Task: estimate the r2SCAN shifted to the HSE06 gap result for La$_{2}$SiO$_{4}$(CN$_{2}$) [#2].
Answer: onset of direct absorption at 1 per μm 5.22 eV, calculated onset above band gap 0.02 eV, onset of direct absorption at 10 per μm 5.43 eV, direct absorption at 589 nm 0.00 per μm and efficiency of an ideal solar cell 0.5 μm thick by direct absorption 0.0 %

Task: estimate the r2SCAN+U+rVV10 shifted to the HSE06 gap result for Ni(OH)Cl [#160].
Answer: onset of direct absorption at 1 per μm 4.92 eV, calculated onset above band gap 0.44 eV, onset of direct absorption at 10 per μm 5.45 eV, direct absorption at 589 nm 0.00 per μm and efficiency of an ideal solar cell 0.5 μm thick by direct absorption 0.0 %

Task: estimate the r2SCAN shifted to the HSE06 gap result for La3SbO7 [Cmcm].
Answer: onset of direct absorption at 1 per μm 5.25 eV, calculated onset above band gap 0.63 eV, onset of direct absorption at 10 per μm 5.83 eV, direct absorption at 589 nm 0.00 per μm and efficiency of an ideal solar cell 0.5 μm thick by direct absorption 0.0 %

Q: What does r2SCAN+U shifted to the HSE06 gap give for Rb2UBr2Cl4 [C2/m, monoclinic]?
A: The onset of direct absorption at 1 per μm is 4.46 eV, the calculated onset above band gap is 1.29 eV, the onset of direct absorption at 10 per μm is 5.42 eV, the direct absorption at 589 nm is 0.00 per μm and the efficiency of an ideal solar cell 0.5 μm thick by direct absorption is 0.5 %.